DFT results

According to HSE06 on r2SCAN geometries, Ge (Fd-3m) with V on 1.56% of the Ge sites (6.8×10²⁰ cm⁻³) (periodic array of neutral dopants, at the undoped r2SCAN lattice, no spin-orbit coupling, conduction band edge taken at L) (remark: not checked against measurements) has a centroid of the third-lowest spin-majority V d resonance in the CB relative to E_VBM of 1.44 eV, a bottom of the third-lowest majority-spin V d level in the conduction band (above the valence band edge) of 1.44 eV, a top of the third-lowest majority-spin V d level in the conduction band (above the valence band edge) of 1.44 eV, an occupation of the third-lowest majority-spin V d level in the CB of 0.0 % and a share on V of the third-lowest majority-spin V d level in the conduction band of 29 %.
At the PBEsol ΔSCF on r2SCAN+rVV10 geometries level, a surface O atom (bonded to 3 La, and to Si of the adsorbate; 0.5 Å above the adsorbate-free surface's top heavy atom) beside reacted SiHMe3 (split into C3H9Si (on O) and H (on La)) on bare hexagonal La2O3(0001) (coverage 0.83 per nm²) (remark: its lab check passed, but had no case like this; other products may be lower; a little less sure, as it converged slowly) shows a binding energy E_b of the oxygen 1s level with respect to the vacuum level of the surface without adsorbates (calibrated to one measured line) of 535.20 eV.
According to r2SCAN on HSE06 geometries, the Fe–Au complex (Fe(i)–Au(Si)) in diamond cubic silicon (charge +1, spin 1, about Cs symmetry, nucleus: Fe with 9 Si at 2.42 to 2.86 Å and 1 Au at 2.59 Å, part of the defect and with the most spin) (remark: may be spin-contaminated) has a spin-up minus spin-down electron count in the atom's Voronoi cell of 2.519 electrons.
According to r2SCAN with semicore states, a Ga atom (bonded to 6 O at 1.91 to 2.15 Å) in amorphous In-Ga oxide (In:Ga = 1:2) (defect-free, quenched sample 7) (remark: such values missed their lab check; a learned potential made the glass) has a NQCC C_Q for Ga-71 of 20.5 MHz.
According to HISS + one-dimensional multiphonon theory with HSE06 coupling, C on O's site next to interstitial K in alpha-quartz SiO2 (P3221) (net spin 2 μB at charge +1 and 1 μB at charge 0, in a metastable form at charge +1) (remark: a lower electronic state was found; one vibration describes it poorly; from an extrapolated curve; near or past the s-wave limit, so it only shows fast capture; such values missed their lab check badly, and real capture can be far faster) has a hole trapping cross-section at 300 K, direct multiphonon mechanism, trap charge 0 before capture of 9.6e-15 cm².
At the HSE06 on r2SCAN geometries level, a Zn atom (bonded to 4 O; 2.78 Å from the defect) at interstitial H (charge -1; as a hydroxyl; nearest metals Zn at 2.5 Å, In at 2.6 Å, In at 2.8 Å, Zn at 2.8 Å and In at 3.5 Å) in amorphous In-Zn-O with In:Zn = 1:1 (remark: such values missed their lab check; a learned potential made the glass; it may ionize in a larger cell; metals trap two of the electrons, and in HSE06 such forms are almost never as stable as charge +1; includes a lasting rearrangement of the glass) shows a ⁶⁷Zn NQCC (C_Q) of -23.7 MHz.
According to r2SCAN on HSE06 geometries, the C–vacancy pair (VGe–CGe) in diamond-cubic germanium (No. 227) (at the measured lattice, charge -1, spin 1/2, about Cs symmetry, nucleus: Ge with 4 Ge at 2.45 Å, 6.42 Å from the atom with the most spin, mean of 2 alike) (remark: sensitive to the k-mesh) has a spin-up minus spin-down electron count in the atom's Voronoi cell of 0.009 electrons.
According to r2SCAN+rVV10, an m-ZrO2 (-111) slab in vacuum (P21/c, 6 cation layers) (clean surfaces, 2 Nd substituting for Zr and 1 O vacancy per 44 Å² cell, dopants in the surface cation layer) (remark: not checked against measurements) has a mean doping-induced bond-vector change in cation layer 1 from the dopant-side face of 0.51 Å, a mean doping-induced bond-vector change in cation layer 2 from the dopant-side face of 0.08 Å, a mean doping-induced bond-vector change in cation layer 3 from the dopant-side face of 0.02 Å, a mean doping-induced bond-vector change in cation layer 4 from the dopant-side face of 0.01 Å, a mean doping-induced bond-vector change in cation layer 5 from the dopant-side face of 0.00 Å and a mean doping-induced bond-vector change in cation layer 6 from the dopant-side face of 0.00 Å.
According to HISS, gallium substituting for aluminum near the interface of amorphous Al2O3 on amorphous InGa3Zn2O8 (0.3 Å from interface 2 in a-Al2O3, coordinated by 4 O) (remark: one site in one model; a metastable level in HSE06; involves a charge at which the stack's own anions bond to each other; the same calculation in HSE06 missed its lab check) has a trap energy E_T − E_V for the +2/+1 transition, with respect to the a-InGa3Zn2O8 valence band of 1.96 eV.
At the r²SCAN level, Pd2Si (P-62m) (Fe2P-type structure, in tension along [2-1-10], other stresses relaxed) shows a tensile stress (true) at 1% extension of 0.98 GPa, a tensile stress (true) at 2.5% extension of 2.18 GPa, a tensile stress (true) at 5% extension of 3.77 GPa, a tensile stress (true) at 7.5% extension of 4.95 GPa, a tensile stress (true) at 10% extension of 5.91 GPa and a tensile stress (true) at 12.5% extension of 6.95 GPa.
At the ωB97M-V//ωB97X-D3(BJ) level, the gas-phase dissociative ionization e⁻ + Cr(CO)4(PMe3) → Cr(CO)3(PMe3) + CO⁺ + 2 e⁻ (remark: not checked against measurements) shows a minimum energy thermochemically required for the reaction at 0 K of 15.83 eV.
According to optB88-vdW//rev-vdW-DF2, the dissociation step *CH2CCH → *CH2 + *CHC on the (100) facet of HfN terminated by both Hf and N (remark: not checked against measurements) has a ΔE of reaction with adsorbates at infinite separation of 0.77 eV.
At the RPBE//r2SCAN+rVV10 level, the reaction CBr4(g) → CBr3* + Br* (dissociative adsorption) at two atoms of one trimer (bare As and bare As) on clean GaAs(111)B-2×2 (1.66 nm² cell) (remark: not checked against measurements) shows an adsorption energy before reaction (negative if bound) of 0.08 eV and a reaction energy from separated reactants to product of 0.37 eV.
At the r2SCAN on HSE06 geometries level, a Sc atom occupying a Hf lattice site (ScHf) in hafnia (HfO2) (No. 29) (charge +1, spin 1, about C1 symmetry, nucleus: O with 3 Hf at 2.02 to 2.22 Å, 2.57 Å from the atom with the most spin) (remark: a lower, rearranged state exists; the electron may be partly the host's own; in a test radical the isotropic part was over 25% off the all-electron value) shows a ¹⁷O A_iso of -9.40 MHz and a ¹⁷O dipolar hyperfine coupling T (A∥ = a_iso + 2T) of -8.98 MHz.
According to r²SCAN, In at the bcc Mo Σ3(110) twist grain boundary (Mo-site substitution at the site of greatest compression, GB area per solute 0.84 nm²) (remark: this method missed its lab check) has a solute binding energy relative to a substitutional site in bulk Mo, negative if bound of 0.15 eV.
At the HSE level, the H–vacancy complex (H(i)–V(P)) in zinc-blende indium phosphide (charge +1, spin 1/2, about Cs symmetry, nucleus: P with 4 In at 2.55 to 2.56 Å, 6.46 Å from the atom with the most spin, mean of 2 alike) (remark: this charge is never the stable one; the isotropic part lacks core polarization) shows an isotropic hfcc a(³¹P) of 40.8 MHz and an anisotropic part of the ³¹P hyperfine tensor, (A∥ − a_iso)/2 of 4.76 MHz.
At the B2GP-PLYP-D3(BJ)//ωB97X-D3(BJ) level, the gas-phase dissociative electron attachment e⁻ + MnCp(CO)2(CNMe) → Mn(CO)2(CNMe)⁻ + Cp (CNMe: methyl isocyanide) (remark: not checked against measurements; the double hybrid and the other functionals disagree) shows a minimum energy thermochemically required for the reaction at 0 K of 5.53 eV.
According to LC-ωPBE-D3(BJ)/SMD//B3LYP-D4 with no outer waters, the aqueous conversion of [Hf(C2H3NO2)(OH)4]²⁻ (distorted octahedral, singlet, ligand bound by 1 O on N and 1 carbonyl O) to [Hf(C2H4NO2)(OH)5]²⁻ (pentagonal bipyramidal, singlet, ligand bound by 1 O on N and 1 carbonyl O, protonated at amide N) (balanced by liquid water; ligand, in any protonation state: acetohydroxamate) (remark: not checked against measurements) has a ΔG°(25 °C) of 14.5 kJ/mol.
According to DD-PBE0 on HSE06 geometries, the Ti–Be complex (TiAl–BeAl) in w-aluminum nitride (charge +1, spin 1/2, about Cs symmetry, nucleus: Be with 3 N at 1.70 to 1.78 Å, part of the defect, 2.56 Å from the atom with the most spin) has a ⁹Be isotropic hyperfine interaction constant a of 1.77 MHz, a dipolar hyperfine coupling constant T of ⁹Be (A∥ = a_iso + 2T) of -0.64 MHz, a ⁹Be quadrupole coupling constant of 1.95 MHz and a spin-up minus spin-down electron count in the atom's Voronoi cell of 0.010 electrons.
According to RPBE//rev-vdW-DF2, CHOH(ads) on Ru(10-15) at a preadsorbed DMBD coverage of 1.2 nm⁻² (1.69 nm² cell, dmbd: 2,3-dimethylbutadiene) (remark: the same calculation in rev-vdW-DF2 missed its lab check on clean surfaces; the clean surface's cell may differ in width) has a change in adsorption energy relative to the clean surface (positive = weaker binding) of -0.06 eV.
According to ωB97X-D3(BJ), the reactant-side complex (gas-phase protolysis, Al(CH3)3 + CH3SH → Al(CH3S)(CH3)2 + CH4) (spin multiplicity 1) has a distance between the Al and C atoms whose bond is broken in the reaction of 1.98 Å, a Mayer bond order (MBO) of the Al–C bond cleaved during the reaction of 1.04, a distance between the H and S atoms whose bond is broken in the reaction of 1.34 Å, a Mayer bond order (MBO) of the H–S bond cleaved during the reaction of 0.95, a distance between the Al and S atoms that become bonded in the reaction of 2.51 Å and a Mayer bond order for the aluminum–sulfur bond established in the course of the reaction of 0.41.
According to RPBE on rescaled PBEsol geometries, the step edge parallel to [01-1] (vicinal tilt toward (111)) between (211) terraces of tungsten (W) (No. 229) (no reconstruction, monolayer-high, from the (322) vicinal surface with 9.1 Å wide terraces) (remark: such dipoles came out smaller than the few measured ones) has a step-induced dipole moment μ per edge repeat (μ > 0 lowers the work function) of 0.166 D.
According to r2SCAN ΔSCF on r2SCAN+rVV10 geometries, a surface Ti atom (bonded to 8 Si, and to Cl of the adsorbate; 0.1 Å above the adsorbate-free surface's top heavy atom; one of 2 alike) beside reacted SnCl4 (split into Cl2Sn (on Si and Ti) and 2 × Cl (on Ti)) on bare C54-TiSi2(001) (coverage 0.64 per nm²) (remark: its lab check passed, but had no case like this; the thin slab distorts; the surface is metastable, as it has a lower form; other products may be lower) has a ΔBE(Ti 2p3/2) vs. the substrate peak of 0.91 eV, a Ti 2p3/2 XPS shift due to initial-state effects, measured from the substrate's own peak of 1.14 eV and a final-state relaxation term in BE(Ti 2p3/2) − BE(substrate Ti 2p3/2) of -0.23 eV.
According to RPBE//r2SCAN+rVV10, the initially bare amorphous InGaZnO4 surface at an adsorbed HCl coverage of 6.0 nm⁻² (surface area of 1.16 nm² per cell) (remark: a rebuilt layer, which a real surface needn't reach; one patch of a glass that a learned potential made) has an E_vac(modified) − E_vac(unmodified), each relative to the potential deep in the slab of 0.46 eV.